Computed values

Formula & Symmetry & System & Theory & Remark & Core-level Te 3d binding-energy shift (relative to the perfect crystal) [eV] \\
\hline
zinc-blende CdTe & F-43m & Na on Cd's site next to interstitial H, charge 0, atom: Te with 1 H at 1.66 Å and 3 Cd at 2.92 Å, 1.7 Å from the defect & HSE06 ΔSCF on r2SCAN geometries & such values missed their lab check, which had only other elements & 0.97 \\